Computed values

Formula, System, Functional, Remark, Result
"wz-Al0.67Sc0.33N containing substitutional C and O at anion-site fractions of 4.17% and 4.17%, respectively", "relaxed lattice parameters and positions (zero stress), one Al32Sc16C2N44O2 SQS, no configurational averaging", PBEsol, not checked against measurements, a lattice parameter 3.283 angstrom; unit-cell parameter c 4.935 angstrom
"cation-vacancy-compensated O-doped zinc blende Al0.83Sc0.17N (O on 6.25% of anion sites, vacancies on 2.08% of cation sites)", "relaxed lattice parameters and positions (zero stress), one Al39Sc8N45O3 SQS, no configurational averaging", PBEsol, not checked against measurements, a lattice parameter 4.453 angstrom
polar orthorhombic ZrO2 with Sn substituting for 25% of the cations, "relaxed lattice parameters and positions (zero stress), one Zr24Sn8O64 SQS, no configurational averaging", PBEsol, not checked against measurements, a lattice parameter 5.310 angstrom; cell length b 5.038 angstrom; unit-cell parameter c 5.089 angstrom
polar orthorhombic HfO2 (space group 29) with cation-site Sc at 6.25% and compensating O vacancies on 1.56% of the O sublattice, "film orientation (111), 0% biaxial strain, Hf30Sc2O63 simulation cell, one quasi-random structure", LDA, not checked against measurements, a lattice parameter 5.171 angstrom; cell length b 4.973 angstrom; unit-cell parameter c 5.017 angstrom
zb-GaN:Lu with Lu on 25% of cation sites, "relaxed lattice parameters and positions (zero stress), one Ga36Lu12N48 SQS, no configurational averaging", r2SCAN+rVV10, not checked against measurements, a lattice parameter 4.640 angstrom
RP Sr5Ti4O13, "(001) film clamped to the lattice of SrMoO3, space group Cmc21, the ideal Ruddlesden-Popper cell's axes a ≤ b", PBEsol, not checked against measurements, unit cell parameter a 3.951 angstrom; unit-cell dimension b 3.951 angstrom; c-axis length 35.363 angstrom; volume per formula unit 276.03 Å^3; mean bridging-anion bond angle between neighbouring octahedra 171.6 degrees
layered hexagonal (held flat) AlN with Zn on 4.17% of the cation sites and Hf on 4.17% of the cation sites, "stress-free, one quasi-random Al44Zn2Hf2N48 cell", r2SCAN, not checked against measurements, a lattice parameter 3.317 angstrom; unit-cell parameter c 4.195 angstrom
wurtzite GaN with Sc on 25% of the cation sites, "stress-free, one quasi-random Ga36Sc12N48 cell", r2SCAN, -, a lattice parameter 3.273 angstrom; unit-cell parameter c 5.206 angstrom